Computed values

hybrid DFT (HSE06) gives the (100) facet of magnesium zinc telluride MgZn2Te3 (I-4m2) (8.7 Å thin film) a surface formation energy of 0.29 J m-2.

DFT-LDA gives the CuBO2 (110) surface (I-42d) (12.2 Å thin film) (remark: doubtful: it includes the strain energy of another functional's geometry) a surface formation energy of 0.94 J m-2.

HISS+SOC gives the intermetallic TaIrCo (10-10) surface (P6_3/mmc) (3.7 Å thin film) (remark: doubtful: it includes the strain energy of another functional's geometry) a surface formation energy of 2.86 J m-2.

rSCAN gives the ordered Sn0.75Ge0.25O2 (010) surface (Immm) (9.9 Å thin film) (remark: doubtful: it includes the strain energy of another functional's geometry) a surface formation energy of 1.35 J m-2.

DFT-LDA gives the SrPtTeO6 (11-20) surface (P312) (5.2 Å thin film) (remark: doubtful: it includes the strain energy of another functional's geometry) a surface formation energy of 1.54 J m-2.

DFT (PBEsol) gives the (001) facet of FeNb2O6 (ferrous niobate) (C2/m) (17.9 Å thin film) a surface formation energy of 0.98 J m-2.

DFT-LDA gives the NaIBr2 (11-20) surface (P6_3/mmc) (9.2 Å thin film) (remark: doubtful: it includes the strain energy of another functional's geometry) a surface formation energy of 0.19 J m-2.

PET-OMat-S (machine-learned potential) gives the (11-20) facet of copper iron aluminum oxide Cu2FeAlO4 (P-3m1) (7.0 Å thin film) a surface formation energy of 1.14 J m-2.

MACE-MPA-0 (machine-learned potential) gives the (110) surface of RuNi4Ga5 (P4/mmm) (8.3 Å film) a surface formation energy of 1.07 J m-2.

DFT (r2SCAN) gives the intermetallic Nb3Al2 (100) surface (P4/mbm) (17.4 Å thin film) a surface formation energy of 2.63 J m-2.

hybrid DFT (HSE06) gives the Cs2GeSeTe (010) surface (P2_1/m) (6.6 Å thin film) (remark: doubtful: it includes the strain energy of another functional's geometry) a surface formation energy of 0.12 J m-2.

DFT (PBEsol) gives the (100) surface of V2AuS4 (Imm2) (7.8 Å film) a surface formation energy of 1.17 J m-2.

DFT (r2SCAN) predicts that the (11-20) surface of BaTiF6 (R-3m) (14.8 Å film) has a surface formation energy of 0.26 J m-2.

PET-MAD-S 1.6 (machine-learned potential) predicts that the (100) surface of TaB2 (I41/amd) (7.9 Å film) has a surface formation energy of 2.63 J m-2.

PET-MAD-S 1.6 (machine-learned potential) predicts that the (100) facet of magnesium hafnium tantalum nitride Mg3Hf2TaN6 (C2/m) (13.3 Å thin film) has a surface formation energy of 1.35 J m-2.

DFT (PBEsol) predicts that the CaH2PbO2Br2 (010) surface (Cm) (9.7 Å thin film) (remark: doubtful: the cell isn't fully relaxed) has a surface formation energy of 0.44 J m-2.

HSE12+SOC gives the (101) surface of Zr4CoPt (P4/mcc) (8.3 Å film) (remark: doubtful: it includes the strain energy of another functional's geometry) a surface formation energy of 1.84 J m-2.

MACE-MPA-0 (machine-learned potential) predicts that the intermetallic NbPt6Ni2 (100) surface (C2/m) (22.0 Å thin film) has a surface formation energy of 1.83 J m-2.

DFT (r2SCAN) predicts that the In2SnBr2I2 (001) surface (C2/m) (15.0 Å thin film) has a surface formation energy of 0.12 J m-2.

PBEsol+D3(BJ) gives the (10-10) surface of Mg2Ga (P-62m) (9.4 Å film) (remark: doubtful: it includes the strain energy of another functional's geometry) a surface formation energy of 1.07 J m-2.

DFT (PBEsol) predicts that the TaTe2Br2 (010) surface (C2/m) (12.5 Å thin film) has a surface formation energy of 0.07 J m-2.

DFT (PBEsol) predicts that the intermetallic Mg4La2PtAg (010) surface (Amm2) (11.0 Å thin film) has a surface formation energy of 1.02 J m-2.

DFT (r2SCAN) predicts that the (0001) facet of iron rhodium silicide FeRh4Si2 (R-3m) (13.3 Å thin film) (remark: doubtful: it includes the strain energy of another functional's geometry) has a surface formation energy of 1.85 J m-2.

hybrid DFT (HSE06) gives the intermetallic Zr4AgZn (110) surface (P4/mmm) (9.2 Å thin film) (remark: doubtful: it includes the strain energy of another functional's geometry) a surface formation energy of 1.83 J m-2.